DFT results

r2SCAN gives Ag6TaF12 (silver tantalum fluoride) in R-3 a silver electric field gradient (Vzz) of -5.29 ×10²¹ V/m², an electric field gradient asymmetry η at the silver nucleus of 0.88, a tantalum electric field gradient (Vzz) of 1.71 ×10²¹ V/m², an electric field gradient asymmetry η at the tantalum nucleus of 0.00, an absolute value of the nuclear quadrupole coupling constant of tantalum of 131 MHz and a highest nuclear quadrupole resonance frequency of tantalum of 28.0 MHz. r2SCAN gives the In-Sn-Bi compound In8SnBi2 in Immm a DOS(EF) of 0.39 per eV per atom. r2SCAN gives BaOs2O6 (barium osmium oxide) in P-31m a barium electric field gradient (Vzz) of -8.62 ×10²¹ V/m², an electric field gradient asymmetry η at the barium nucleus of 0.00, an absolute value of the nuclear quadrupole coupling constant of barium of 49.2 MHz, a highest nuclear quadrupole resonance frequency of barium of 24.6 MHz, an oxygen electric field gradient (Vzz) of 4.75 ×10²¹ V/m² and an electric field gradient asymmetry η at the oxygen nucleus of 0.63. r2SCAN gives LaCu4P3 (lanthanum copper phosphide) in P4/nmm a number of electrons in occupied 5d states per La atom of 2.4, a number of electrons in occupied 4f states per La atom of 0.3, a mean energy of the filled lanthanum 4f states measured from the Fermi level of -2.16 eV, a number of electrons in occupied 3d states per Cu atom of 9.7, a mean energy of the filled copper 3d states measured from the Fermi level of -3.46 eV and a number of electrons in occupied 3p states per P atom of 3.9. r2SCAN gives MgMnP in P4/nmm a shear modulus of 55.3 GPa, an elastic modulus of 131 GPa, a Poisson's ratio of 0.18, a ρ of 3.95 g/cm3, a modulus of hydrostatic compression of 68.1 GPa and a universal elastic anisotropy index of 0.12. r2SCAN predicts that AlAsO4 (aluminum arsenate) in Cmmm has an energy separation between the two highest valence bands of 0.72 eV. r2SCAN + SOC predicts that MoTeO6 in R-3 has a valence-band spin splitting Δv of 0.00 meV, a valence-band spin-splitting constant of 0.00 eV Å, an energy separation of the spin-split conduction bands of 0.00 meV and a spin-splitting coefficient α for conduction electrons of 0.00 eV Å. r2SCAN+U gives CuPuF6 (copper plutonium fluoride) in P-1 a theoretical minimum direct band gap of 1.27 eV and a theoretical band gap with SOC of 1.27 eV. r2SCAN predicts that BaIn6Ge2 (barium indium germanide) in P4/mmm has a mean net atomic charge of Ba from Bader analysis of 1.24 e, a mean net atomic charge of In from Bader analysis of 0.04 e and a mean net atomic charge of Ge from Bader analysis of -0.76 e. r2SCAN+rVV10 gives NaAg2SnCl8 (sodium silver tin chloride) in P2/m an energy above the convex hull of 41 meV/atom, a cohesive energy per atom of 2.88 eV per atom, a ρ of 3.60 g/cm3 and a formation energy with SOC of -1.095 eV per atom. r2SCAN gives the Au-Zn compound Au4Zn5 in I4/mmm a DOS(EF) of 0.23 per eV per atom. r2SCAN+U predicts that Nb3W(PO4)6 in R3 has an energy above the convex hull of 0.0 meV/atom and a ρ of 3.52 g/cm3.